Computed values

When PdIn6Ge2 (space group P-62m) is calculated with r²SCAN, the ε_2 at 0.5 eV excluding the intraband (Drude) term is 108, the ε_2 at 0.75 eV excluding the intraband (Drude) term is 118, the ε_2 at 1 eV excluding the intraband (Drude) term is 86, the ε_2 at 1.25 eV excluding the intraband (Drude) term is 63, the ε_2 at 1.5 eV excluding the intraband (Drude) term is 49 and the ε_2 at 2 eV excluding the intraband (Drude) term is 28.

We ran r²SCAN on ordered ScPtGe₀.₅Si₁.₅ (space group Cm, monoclinic) and found that its reflectance at a wavelength of 450 nm is 53 %, its reflectance at a wavelength of 550 nm is 53 %, its reflectance at a wavelength of 633 nm is 53 % and its reflectance at a wavelength of 650 nm is 53 %.

We ran r2SCAN+rVV10 on Cs₃Ca₂At₂Br₅ (space group I4/mmm, tetragonal) and found that its calculated energy gap is 4.26 eV.

When HfWZn₄ (space group F4̄3m, cubic) is calculated with r²SCAN, the Hf-5d N(E_F) per eV per Hf atom is 0.32, the W-5d N(E_F) per eV per W atom is 1.48 and the Zn-3d N(E_F) per eV per Zn atom is 0.016.